Simulation summary

Ba<sub>3</sub>Mn<sub>2</sub>IrO<sub>9</sub> (R-3m, no. 166)
functional: r²SCAN+U
shear modulus μ: 56.7 GPa
elastic modulus (E): 145 GPa
Poisson coefficient: 0.28
theoretical density: 7.07 g cm⁻³
bulk modulus: 109 GPa
A^U: 0.69

Li<sub>6</sub>Sr<sub>3</sub>Nb<sub>2</sub>O<sub>11</sub> (Pmma, no. 51)
functional: r2SCAN
shear modulus μ: 57.8 GPa
elastic modulus (E): 146 GPa
Poisson coefficient: 0.26
theoretical density: 4.33 g cm⁻³
bulk modulus: 101 GPa
A^U: 0.10